Task: estimate the r2SCAN meta-GGA result for an O atom (bonded to 4 In; 3.58 Å from the defect) at interstitial H (charge +1; as a hydroxyl; nearest metals In at 2.4 Å, Ga at 2.6 Å, In at 2.7 Å, In at 2.9 Å and Ga at 3.2 Å) in amorphous In-Ga oxide (In:Ga = 3:1) (remark: not checked against measurements; a learned potential made the glass; without the cell's charged background, about 0.2 eV higher per unit of positive charge; with the core hole its sign may differ).
Answer: initial-state O 1s core-level binding energy shift relative to the O average in the defect-free film 0.00 eV and initial-state O 1s core-level shift (CLS) from the same atom's binding energy in the pristine structure 0.05 eV

Q: What does r2SCAN meta-GGA give for an O atom (bonded to 2 Ga and 1 Zn; 2.65 Å from the defect) at an O vacancy (charge 0; the missing O was bonded to 2 In and 1 Ga; nearest metals Ga at 1.5 Å, In at 1.8 Å, In at 2.4 Å, Zn at 3.2 Å and Zn at 3.2 Å) in a-InGaZnO4 (cooling rate 3 K/ps) (remark: not checked against measurements; a learned potential made the glass; with the core hole its sign may differ)?
A: The initial-state O 1s core-level binding energy shift relative to the O average in the defect-free film is 0.12 eV and the initial-state O 1s core-level shift (CLS) from the same atom's binding energy in the pristine structure is 0.00 eV.

Q: What does r2SCAN meta-GGA give for an O atom (bonded to 1 In and 3 Zn; 2.95 Å from the defect) at an O vacancy (charge +2; the missing O was bonded to 2 In and 1 Zn; nearest metals In at 2.3 Å, Zn at 2.3 Å, In at 2.7 Å, Zn at 2.8 Å and Zn at 2.9 Å) in amorphous oxide of In and Zn in the atomic ratio 1:3 (remark: not checked against measurements; a learned potential made the glass; without the cell's charged background, about 0.2 eV higher per unit of positive charge; with the core hole its sign may differ)?
A: The initial-state O 1s core-level binding energy shift relative to the O average in the defect-free film is 0.16 eV and the initial-state O 1s core-level shift (CLS) from the same atom's binding energy in the pristine structure is -0.14 eV.

Task: estimate the r2SCAN meta-GGA result for an O atom (bonded to 2 Ga and 1 Zn; 3.90 Å from the defect) at an O vacancy (charge +2; the missing O was bonded to 3 Ga and 1 Zn; nearest metals Ga at 2.1 Å, Ga at 2.3 Å, Ga at 2.8 Å, Zn at 2.9 Å and Ga at 3.1 Å) in amorphous Ga-Zn oxide (Ga:Zn = 5:1) (remark: not checked against measurements; a learned potential made the glass; includes a lasting rearrangement of the glass; without the cell's charged background, about 0.2 eV higher per unit of positive charge; with the core hole its sign may differ).
Answer: initial-state O 1s core-level binding energy shift relative to the O average in the defect-free film 0.47 eV and initial-state O 1s core-level shift (CLS) from the same atom's binding energy in the pristine structure -0.10 eV

Task: estimate the r2SCAN meta-GGA result for an O atom (bonded to 2 In and 2 Zn; 2.94 Å from the defect) at an O vacancy holding two H (charge +2; as one H on metal and a hydroxyl; the missing O was bonded to 2 In and 2 Zn; nearest metals Zn at 1.9 Å, In at 2.2 Å, In at 2.2 Å, Zn at 2.6 Å and Zn at 3.5 Å) in amorphous In-Ga-Zn oxide (In:Ga:Zn = 2:1:1) (remark: not checked against measurements; a learned potential made the glass; without the cell's charged background, about 0.2 eV higher per unit of positive charge; with the core hole its sign may differ).
Answer: initial-state O 1s core-level binding energy shift relative to the O average in the defect-free film 0.36 eV and initial-state O 1s core-level shift (CLS) from the same atom's binding energy in the pristine structure 0.14 eV

Task: estimate the r2SCAN meta-GGA result for an O atom (bonded to 1 Ga and 3 Zn; 3.34 Å from the defect) at interstitial H (charge -1; as a hydroxyl; nearest metals Ga at 2.4 Å, Zn at 2.5 Å, Zn at 2.6 Å, Ga at 2.8 Å and Ga at 3.0 Å) in amorphous InGaZnO_x (In/Ga/Zn molar ratio 1/1/4) (remark: not checked against measurements; a learned potential made the glass; it may ionize in a larger cell; metals trap two of the electrons, and in HSE06 such forms are almost never as stable as charge +1; without the cell's charged background, about 0.2 eV higher per unit of positive charge; with the core hole its sign may differ).
Answer: initial-state O 1s core-level binding energy shift relative to the O average in the defect-free film -0.23 eV and initial-state O 1s core-level shift (CLS) from the same atom's binding energy in the pristine structure -0.27 eV

Q: What does r2SCAN meta-GGA give for an O atom (bonded to 2 In and 1 Ga; 2.86 Å from the defect) at an O vacancy holding two H (charge 0; as two H on metals; the missing O was bonded to 1 In and 2 Ga; nearest metals Ga at 1.9 Å, Ga at 2.0 Å, In at 2.2 Å, In at 3.2 Å and Ga at 3.2 Å) in amorphous oxide of In and Ga in the atomic ratio 1:1 (remark: not checked against measurements; a learned potential made the glass; with the core hole its sign may differ)?
A: The initial-state O 1s core-level binding energy shift relative to the O average in the defect-free film is -0.25 eV and the initial-state O 1s core-level shift (CLS) from the same atom's binding energy in the pristine structure is -0.10 eV.

Task: estimate the r2SCAN meta-GGA result for an O atom (bonded to 2 In and 1 Ga; 3.69 Å from the defect) at interstitial H (charge -1; as a hydroxyl; nearest metals Ga at 2.5 Å, Zn at 2.7 Å, In at 2.7 Å, Zn at 3.1 Å and In at 3.2 Å) in amorphous InGaZnO_x (In/Ga/Zn molar ratio 4/1/1) (remark: not checked against measurements; a learned potential made the glass; it may ionize in a larger cell; metals trap two of the electrons, and in HSE06 such forms are almost never as stable as charge +1; without the cell's charged background, about 0.2 eV higher per unit of positive charge; with the core hole its sign may differ).
Answer: initial-state O 1s core-level binding energy shift relative to the O average in the defect-free film -0.12 eV and initial-state O 1s core-level shift (CLS) from the same atom's binding energy in the pristine structure 0.12 eV

Q: What does r2SCAN meta-GGA give for an O atom (of a hydroxyl; neighbours In at 2.15 Å (which has 5 O), In at 2.22 Å (7 O); H at 0.980 Å; 0.98 Å from the defect) at interstitial H (charge -1; as a hydroxyl; nearest metals Zn at 2.4 Å, In at 2.7 Å, In at 2.8 Å, Ga at 2.9 Å and In at 3.1 Å) in amorphous InGaZnO_x (In/Ga/Zn molar ratio 2/2/1) (remark: not checked against measurements; a learned potential made the glass; metals trap two of the electrons, and in HSE06 such forms are almost never as stable as charge +1; without the cell's charged background, about 0.2 eV higher per unit of positive charge; with the core hole its sign may differ)?
A: The initial-state O 1s core-level binding energy shift relative to the O average in the defect-free film is 0.06 eV and the initial-state O 1s core-level shift (CLS) from the same atom's binding energy in the pristine structure is 0.13 eV.

Task: estimate the r2SCAN meta-GGA result for an O atom (bonded to 1 Ga and 3 Zn; 2.97 Å from the defect) at an O vacancy (charge 0; the missing O was bonded to 1 In, 1 Ga and 2 Zn; nearest metals In at 1.4 Å, Zn at 1.8 Å, Zn at 2.6 Å, Ga at 3.0 Å and Ga at 3.6 Å) in amorphous InGaZnO_x (In/Ga/Zn molar ratio 3/1/2) (remark: not checked against measurements; a learned potential made the glass; with the core hole its sign may differ).
Answer: initial-state O 1s core-level binding energy shift relative to the O average in the defect-free film -0.10 eV and initial-state O 1s core-level shift (CLS) from the same atom's binding energy in the pristine structure 0.12 eV

Task: estimate the r2SCAN meta-GGA result for an O atom (bonded to 2 In and 2 Ga; 3.93 Å from the defect) at an O vacancy (charge 0; the missing O was bonded to 1 In, 2 Ga and 1 Zn; nearest metals Ga at 1.6 Å, In at 1.7 Å, Ga at 2.5 Å, Zn at 2.6 Å and In at 3.8 Å) in amorphous In-Ga-Zn oxide (In:Ga:Zn = 1:2:1) (remark: not checked against measurements; a learned potential made the glass; with the core hole its sign may differ).
Answer: initial-state O 1s core-level binding energy shift relative to the O average in the defect-free film -0.09 eV and initial-state O 1s core-level shift (CLS) from the same atom's binding energy in the pristine structure -0.04 eV

Q: What does r2SCAN meta-GGA give for an O atom (bonded to 3 In and 1 Zn; 3.08 Å from the defect) at an O vacancy (charge 0; the missing O was bonded to 2 In and 3 Zn; nearest metals Zn at 2.0 Å, In at 2.0 Å, Zn at 2.1 Å, In at 2.2 Å and Zn at 2.5 Å) in amorphous oxide of In and Zn in the atomic ratio 1:2 (remark: not checked against measurements; a learned potential made the glass; it may ionize in a larger cell; with the core hole its sign may differ)?
A: The initial-state O 1s core-level binding energy shift relative to the O average in the defect-free film is -0.29 eV and the initial-state O 1s core-level shift (CLS) from the same atom's binding energy in the pristine structure is 0.12 eV.

Task: estimate the r2SCAN meta-GGA result for an O atom (bonded to 3 Ga; 2.64 Å from the defect) at an O vacancy holding one H (charge -1; as H on metal; the missing O was bonded to 3 Ga; nearest metals Ga at 1.7 Å, Ga at 1.8 Å, Ga at 2.5 Å, Ga at 3.0 Å and Ga at 3.7 Å) in Ga2O3 in the amorphous phase (remark: not checked against measurements; a learned potential made the glass; metals trap two of the electrons, and in HSE06 such forms are almost never as stable as charge +1; without the cell's charged background, about 0.2 eV higher per unit of positive charge; with the core hole its sign may differ).
Answer: initial-state O 1s core-level binding energy shift relative to the O average in the defect-free film -0.17 eV and initial-state O 1s core-level shift (CLS) from the same atom's binding energy in the pristine structure -0.26 eV

Task: estimate the r2SCAN meta-GGA result for an O atom (bonded to 2 Ga and 1 Zn; 3.01 Å from the defect) at an O vacancy holding two H (charge +2; as one H on metal and a hydroxyl; the missing O was bonded to 2 In, 1 Ga and 1 Zn; nearest metals Ga at 1.7 Å, In at 2.2 Å, Zn at 2.6 Å, In at 2.7 Å and Ga at 3.7 Å) in amorphous In-Ga-Zn oxide (In:Ga:Zn = 1:3:2) (remark: not checked against measurements; a learned potential made the glass; without the cell's charged background, about 0.2 eV higher per unit of positive charge; with the core hole its sign may differ).
Answer: initial-state O 1s core-level binding energy shift relative to the O average in the defect-free film 0.39 eV and initial-state O 1s core-level shift (CLS) from the same atom's binding energy in the pristine structure 0.25 eV

Task: estimate the r2SCAN meta-GGA result for an O atom (bonded to 1 In, 1 Ga and 1 Zn; 2.56 Å from the defect) at an O vacancy (charge +2; the missing O was bonded to 2 In and 1 Zn; nearest metals In at 2.1 Å, In at 2.4 Å, Zn at 2.7 Å, Ga at 3.1 Å and Zn at 3.4 Å) in amorphous InGaZnO_x (In/Ga/Zn molar ratio 2/1/2) (remark: not checked against measurements; a learned potential made the glass; without the cell's charged background, about 0.2 eV higher per unit of positive charge; with the core hole its sign may differ).
Answer: initial-state O 1s core-level binding energy shift relative to the O average in the defect-free film 0.05 eV and initial-state O 1s core-level shift (CLS) from the same atom's binding energy in the pristine structure 0.39 eV

Task: estimate the r2SCAN meta-GGA result for an O atom (bonded to 1 Ga and 3 Zn; 3.16 Å from the defect) at an O vacancy holding two H (charge +2; as one H on metal and a hydroxyl; the missing O was bonded to 1 Ga and 3 Zn; nearest metals Ga at 1.8 Å, Zn at 2.1 Å, Zn at 2.3 Å, Zn at 2.8 Å and Zn at 3.3 Å) in amorphous InGaZnO_x (In/Ga/Zn molar ratio 1/3/6) (remark: not checked against measurements; a learned potential made the glass; the structure isn't a minimum in HSE06; without the cell's charged background, about 0.2 eV higher per unit of positive charge; with the core hole its sign may differ).
Answer: initial-state O 1s core-level binding energy shift relative to the O average in the defect-free film 0.06 eV and initial-state O 1s core-level shift (CLS) from the same atom's binding energy in the pristine structure 0.00 eV